Within rMS-RPBEl, a neutral N vacancy in Ti6NO (R-3) (32-atom cell, from the pure elements) (remark: doubtful: it includes the strain energy of another functional's geometry) is found to have an energy of formation of 3.53 eV.
Within HSE06, neutral antisite calcium on the tin sublattice in Ca3Al4Sn2 (P31m) (54-site supercell, all Δμ = 0 relative to the elemental phases) (remark: doubtful: it includes the strain energy of another functional's geometry) is found to have an energy of formation of 2.61 eV.
Within PET-OMat-S (machine-learned potential), a neutral vacant sulfur site (site 7 of 8) in SnNb2MoS8 (P3m1) (36-site supercell, all Δμ = 0 relative to the elemental phases) (remark: doubtful: it includes the strain energy of another functional's geometry) is found to have an energy of formation of 2.83 eV.
Within SevenNet-l3i5 (machine-learned potential), a neutral vacant cadmium site (site 4 of 4) in MgCd4Hg3S8 (P3m1) (48-site supercell, all Δμ = 0 relative to the elemental phases) is found to have an energy of formation of 3.17 eV.
Within SCAN, a neutral vacant sulfur site in orthorhombic iron disulfide (24-atom cell, Fe-rich growth conditions) (remark: doubtful: it includes the strain energy of another functional's geometry) is found to have an energy of formation of 2.30 eV.
Neutral antisite copper on the zinc sublattice (next to 7 Cu, 1 Pt and 4 Zn) in PtCu5Zn6 (Immm) (36-site supercell, all Δμ = 0 relative to the elemental phases) was studied in PET-OMAD-S (machine-learned potential), where its energy of formation equals 0.19 eV.
Within HSE06, a neutral vacant titanium site in Ti2MoAl (P4/mmm) (32-site supercell, all Δμ = 0 relative to the elemental phases) (remark: doubtful: it includes the strain energy of another functional's geometry) is found to have an energy of formation of 4.00 eV.
A neutral Ru-on-Al antisite (next to 10 Al and 1 Ru) in RuNiAl12 (Amm2) (42-atom cell, from the pure elements) was studied in r2SCAN+SOC (remark: doubtful: it includes the strain energy of another functional's geometry), where its energy of formation equals -1.79 eV.
Within r2SCAN, a neutral vacant phosphorus site in a sheet of germanium phosphide (GeP) (48-atom cell, P-rich growth conditions) (remark: doubtful: a missing or small moment may come from starting with too little spin, or none) is found to have an energy of formation of 2.38 eV.
A neutral cadmium self-interstitial in MgCd2ZnSe4 (P-42m) (32-site supercell, all Δμ = 0 relative to the elemental phases) was studied in r2SCAN, where its energy of formation equals 2.56 eV.
A neutral vacant hafnium site (site 2 of 4) in Hf7C3 (R-3m) (30-atom cell, Hf-rich growth conditions) was studied in r2SCAN, where its energy of formation equals 7.66 eV.
Neutral antisite magnesium on the palladium sublattice (next to 6 Au, 2 Mg and 4 Pd) in Mg2Pd5Au5 (C2/m) (36-site supercell, all Δμ = 0 relative to the elemental phases) was studied in HSE06 (remark: doubtful: it includes the strain energy of another functional's geometry), where its energy of formation equals -1.05 eV.
Neutral antisite copper on the aluminum sublattice (next to 6 Al, 4 Cu and 2 Pt) in Pt3Cu2Al3 (P4mm) (32-site supercell, all Δμ = 0 relative to the elemental phases) was studied in optB88-vdW (remark: doubtful: it includes the strain energy of another functional's geometry), where its energy of formation equals 0.11 eV.
Within SOGGA, a neutral interstitial nitrogen atom in Ta3WS7Se (Cm) (36-site supercell, all Δμ = 0 relative to the elemental phases) (remark: doubtful: it includes the strain energy of another functional's geometry) is found to have an energy of formation of 1.03 eV.
Within r2SCAN, neutral antisite gallium on the manganese sublattice in Cr3MnGa2 (P4mm) (24-site supercell, all Δμ = 0 relative to the elemental phases) (remark: doubtful: the cells may be in different spin or electronic states, so their differences needn't come from the stated change) is found to have an energy of formation of -1.46 eV.
A neutral interstitial nitrogen atom in titanium monotelluride (TiTe) (P4/nmm) (32-atom cell, Te-rich growth conditions) was studied in r2SCAN+D3(BJ)-ATM, where its energy of formation equals -1.33 eV.